Task: estimate the LDA result for Na6AsPS8 (Pm, #6) (remark: doubtful: it includes the strain energy of another functional's geometry).
Answer: excess enthalpy over a mechanical mixture of Pmn21 Na3AsS4 and Pmn21 Na3PS4 0.200 meV atom⁻¹